DFT results

Task: estimate the r2SCAN meta-GGA result for Nb3RuPt2 (space group Pmma).
Answer: plasma frequency 4.28 eV, vF,rms 3.94 ×10⁵ m/s, λ × ρ0 11.6 ×10⁻¹⁶ Ω m², plasma frequency along the direction where it is lowest 2.89 eV, max. plasma freq. 5.31 eV and best-axis ρλ 7.74 ×10⁻¹⁶ Ω m²

Q: What does r2SCAN meta-GGA give for the Sr-In-Sn compound SrIn6Sn5 (space group Immm)?
A: The plasma frequency is 5.31 eV, the vF,rms is 7.68 ×10⁵ m/s, the λ × ρ0 is 14.6 ×10⁻¹⁶ Ω m², the plasma frequency along the direction where it is lowest is 4.80 eV, the max. plasma freq. is 5.88 eV and the best-axis ρλ is 12.0 ×10⁻¹⁶ Ω m².

Task: estimate the r2SCAN meta-GGA result for CaMg2Pd (space group Cmcm).
Answer: plasma frequency 5.25 eV, vF,rms 6.67 ×10⁵ m/s, λ × ρ0 13.2 ×10⁻¹⁶ Ω m², plasma frequency along the direction where it is lowest 4.49 eV, max. plasma freq. 6.27 eV and best-axis ρλ 10.1 ×10⁻¹⁶ Ω m²

Task: estimate the r2SCAN meta-GGA result for Cr2MnZn (space group P4mm).
Answer: plasma frequency 3.13 eV, vF,rms 2.95 ×10⁵ m/s, λ × ρ0 19.2 ×10⁻¹⁶ Ω m², plasma frequency along the direction where it is lowest 0.31 eV, max. plasma freq. 3.83 eV and best-axis ρλ 13.0 ×10⁻¹⁶ Ω m²

Q: What does r2SCAN meta-GGA give for Rb2Au2Sn (space group C2/c)?
A: The plasma frequency is 2.45 eV, the vF,rms is 5.92 ×10⁵ m/s, the λ × ρ0 is 51.2 ×10⁻¹⁶ Ω m², the plasma frequency along the direction where it is lowest is 1.96 eV, the max. plasma freq. is 3.10 eV and the best-axis ρλ is 35.8 ×10⁻¹⁶ Ω m².

Task: estimate the r2SCAN meta-GGA result for Ti2RhIr5 (space group Pbam).
Answer: plasma frequency 5.40 eV, vF,rms 4.73 ×10⁵ m/s, λ × ρ0 8.75 ×10⁻¹⁶ Ω m², plasma frequency along the direction where it is lowest 5.18 eV, max. plasma freq. 5.75 eV and best-axis ρλ 7.91 ×10⁻¹⁶ Ω m²

Task: estimate the r2SCAN meta-GGA result for Rb3LiTl2F9 (space group P-3m1).
Answer: plasma frequency 1.82 eV, vF,rms 4.53 ×10⁵ m/s, λ × ρ0 66.7 ×10⁻¹⁶ Ω m², plasma frequency along the direction where it is lowest 0.60 eV, max. plasma freq. 2.19 eV and best-axis ρλ 46.1 ×10⁻¹⁶ Ω m²

Q: What does r²SCAN+rVV10 give for Ba2PdBi5 (space group I4mm)?
A: The plasma frequency is 3.77 eV, the vF,rms is 6.72 ×10⁵ m/s, the λ × ρ0 is 25.0 ×10⁻¹⁶ Ω m², the plasma frequency along the direction where it is lowest is 3.04 eV, the max. plasma freq. is 4.08 eV and the best-axis ρλ is 21.8 ×10⁻¹⁶ Ω m².

Task: estimate the r2SCAN meta-GGA result for CoTeSe (space group P213).
Answer: plasma frequency 1.85 eV, vF,rms 2.69 ×10⁵ m/s, λ × ρ0 43.3 ×10⁻¹⁶ Ω m² and charge-current spin polarization Pj 92 %

Task: estimate the r²SCAN+U result for BaLa2Mn3O9 (barium lanthanum manganese oxide) (space group P-3c1).
Answer: plasma frequency 2.48 eV, vF,rms 6.97 ×10⁵ m/s, λ × ρ0 58.2 ×10⁻¹⁶ Ω m², plasma frequency along the direction where it is lowest 2.14 eV, max. plasma freq. 2.63 eV and best-axis ρλ 52.1 ×10⁻¹⁶ Ω m²

Task: estimate the r2SCAN meta-GGA result for Hf4ZnP (hafnium zinc phosphide) (space group I422).
Answer: plasma frequency 3.06 eV, vF,rms 2.83 ×10⁵ m/s, λ × ρ0 16.1 ×10⁻¹⁶ Ω m², plasma frequency along the direction where it is lowest 2.85 eV, max. plasma freq. 3.44 eV and best-axis ρλ 13.9 ×10⁻¹⁶ Ω m²

Q: What does r2SCAN meta-GGA give for Nb4InAlC2 (space group P-6m2)?
A: The plasma frequency is 4.29 eV, the vF,rms is 4.92 ×10⁵ m/s, the λ × ρ0 is 14.5 ×10⁻¹⁶ Ω m², the plasma frequency along the direction where it is lowest is 2.47 eV, the max. plasma freq. is 4.95 eV and the best-axis ρλ is 11.1 ×10⁻¹⁶ Ω m².

Q: What does r2SCAN meta-GGA give for ScCoZn (space group Pnma)?
A: The plasma frequency is 2.87 eV, the vF,rms is 3.02 ×10⁵ m/s, the λ × ρ0 is 18.8 ×10⁻¹⁶ Ω m², the plasma frequency along the direction where it is lowest is 1.89 eV, the max. plasma freq. is 3.50 eV and the best-axis ρλ is 12.5 ×10⁻¹⁶ Ω m².

Task: estimate the r2SCAN meta-GGA result for Ni2PtSb6 (nickel platinum antimonide) (space group P-31m).
Answer: plasma frequency 3.17 eV, vF,rms 5.79 ×10⁵ m/s, λ × ρ0 29.8 ×10⁻¹⁶ Ω m², plasma frequency along the direction where it is lowest 2.45 eV, max. plasma freq. 4.25 eV and best-axis ρλ 17.9 ×10⁻¹⁶ Ω m²

Task: estimate the r2SCAN meta-GGA result for HfCuIn2 (space group P4/mmm).
Answer: plasma frequency 4.88 eV, vF,rms 7.36 ×10⁵ m/s, λ × ρ0 16.3 ×10⁻¹⁶ Ω m², plasma frequency along the direction where it is lowest 4.78 eV, max. plasma freq. 5.07 eV and best-axis ρλ 15.0 ×10⁻¹⁶ Ω m²

Task: estimate the r2SCAN meta-GGA result for the Ag-Au compound Ag2Au3 (space group P-1).
Answer: plasma frequency 7.57 eV, vF,rms 12.2 ×10⁵ m/s, λ × ρ0 10.8 ×10⁻¹⁶ Ω m², plasma frequency along the direction where it is lowest 7.29 eV, max. plasma freq. 7.90 eV and best-axis ρλ 10.0 ×10⁻¹⁶ Ω m²